Calculated properties

crystal, symmetry, system, theory, result
Ba₂HfO₄, I4/mmm, holes, HSE06 + spin-orbit coupling, thermopower at 900 K for a doping level of 1e+18 cm⁻³ 820 uV/K; thermopower at 900 K for a doping level of 1e+19 cm⁻³ 622 uV/K; thermopower at 900 K for a doping level of 1e+20 cm⁻³ 424 uV/K; thermopower at 900 K for a doping level of 1e+21 cm⁻³ 230 uV/K
alpha-lithium aluminum oxide, -, conduction electrons, r2SCAN + spin-orbit coupling, thermopower at 900 K for a doping level of 1e+18 cm⁻³ -557 uV/K; thermopower at 900 K for a doping level of 1e+19 cm⁻³ -360 uV/K; thermopower at 900 K for a doping level of 1e+20 cm⁻³ -175 uV/K
TeSe₃O, P1, holes, HSE06 + spin-orbit coupling, thermopower at 900 K for a doping level of 1e+18 cm⁻³ 658 uV/K; thermopower at 900 K for a doping level of 1e+19 cm⁻³ 461 uV/K; thermopower at 900 K for a doping level of 1e+20 cm⁻³ 268 uV/K; thermopower at 900 K for a doping level of 1e+21 cm⁻³ 104 uV/K
Sr₂Zr₇O₁₆, R-3, conduction electrons, r2SCAN + spin-orbit coupling, thermopower at 900 K for a doping level of 1e+18 cm⁻³ -842 uV/K; thermopower at 900 K for a doping level of 1e+19 cm⁻³ -644 uV/K; thermopower at 900 K for a doping level of 1e+20 cm⁻³ -445 uV/K; thermopower at 900 K for a doping level of 1e+21 cm⁻³ -247 uV/K